Formula, Space group, System, Theory, Remark, Formation energy E_f [eV]
cubic TaC, -, "neutral carbon monovacancy, 32-atom supercell, C-rich conditions", PET-OMat-S (machine-learned potential), -, 0.26
Zn2SeTe, P3m1, "neutral zinc monovacancy (site 5 of 6), pure-element reservoirs, 36-atom supercell", GGA-PBE, -, 2.13
InGa3Se3S, P3m1, "neutral selenium monovacancy (site 1 of 3), pure-element reservoirs, 32-atom supercell", SevenNet-0+D3(BJ) (machine-learned potential), -, 2.38
GaB2As3, Cm, "neutral As vacancy (3-fold site), 30-atom cell, from the pure elements", PET-MAD-S 1.6 (machine-learned potential), -, 2.86
CdZnSnO4 (cadmium zinc tin oxide), Imma, "neutral zinc monovacancy, pure-element reservoirs, 28-atom supercell", MACE-MPA-0 (machine-learned potential), -, 4.73
C11b WSi2, -, "neutral tungsten monovacancy, 27-atom supercell, Si-rich conditions", MACE-MPA-0 (machine-learned potential), -, 1.89
Li2ClBr, R-3m, "neutral Li vacancy, 28-atom cell, from the pure elements", PET-OMat-S (machine-learned potential), -, 3.61
WMoSe4, P-3m1, "neutral Se-on-Mo antisite, 36-atom cell, from the pure elements", PBE+D3(BJ), -, 4.89
half-Heusler CdCuSb, -, "neutral antisite copper on the cadmium sublattice, pure-element reservoirs, 24-atom supercell", GGA-PBE, -, 0.39
CaCH2O3Cl, C2/m, "neutral C vacancy, 32-atom cell, from the pure elements", GGA-PBE, doubtful: it includes the strain energy of another functional's geometry, 3.21
SiGe, P3m1, "neutral germanium monovacancy (site 2 of 4), 32-atom supercell, Ge-rich conditions", GGA-PBEsol, -, 2.97
Pb2SSe, R-3m, "neutral selenium monovacancy, pure-element reservoirs, 28-atom supercell", GGA-PBEsol, -, 2.19
WTaS2Se2, P-6m2, "neutral S-on-W antisite, 24-atom cell, from the pure elements", rev-vdW-DF2, -, 4.82
BaAgAs (barium silver arsenide), P63/mmc, "neutral arsenic monovacancy, pure-element reservoirs, 24-atom supercell", SevenNet-0 (machine-learned potential), -, 2.03
HfSnSiGeO8, I-4m2, "neutral oxygen monovacancy (3-fold site), pure-element reservoirs, 24-atom supercell", MACE-MPA-0 (machine-learned potential), -, 3.63
Ge2SSe, R3m, "neutral antisite germanium on the selenium sublattice, pure-element reservoirs, 28-atom supercell", LDA, -, 1.70
B1 ZrN, -, "neutral boron interstitial defect, 32-atom supercell, N-rich conditions", GGA-PBEsol, doubtful, 3.93
SnSiC2, P3m1, "neutral hydrogen interstitial defect, pure-element reservoirs, 32-atom supercell", optB86b-vdW, doubtful: it includes the strain energy of another functional's geometry, 2.28
B2NP, Cm, "neutral B vacancy (site 6 of 6), 24-atom cell, from the pure elements", GGA-PBEsol, -, 2.76
half-Heusler ScNiSb, -, "neutral antimony self-interstitial, pure-element reservoirs, 24-atom supercell", SevenNet-l3i5 (machine-learned potential), -, 4.04
Bi2O2S, Fmmm, "neutral bismuth monovacancy, pure-element reservoirs, 25-atom supercell", optB88-vdW, doubtful: it includes the strain energy of another functional's geometry, 5.06
CdGa2O4 spinel, -, "neutral oxygen monovacancy, pure-element reservoirs, 28-atom supercell", LDA, doubtful: it includes the strain energy of another functional's geometry, 4.27
Mo2S2SeTe, P3m1, "neutral antisite sulfur on the molybdenum sublattice (next to 3 S and 3 Se), pure-element reservoirs, 24-atom supercell", MACE-MPA-0+D3(BJ) (machine-learned potential), -, 4.69
CdHgSSe, Pmm2, "neutral selenium monovacancy, pure-element reservoirs, 32-atom supercell", WC, doubtful: it includes the strain energy of another functional's geometry, 2.04